First-principles data

At the PET-MAD-S 1.6 (machine-learned potential) level, Ti₂Pd₂In [P4/mbm] shows a lowest optical phonon at the zone centre (negative if imaginary) of 71.09 cm⁻¹.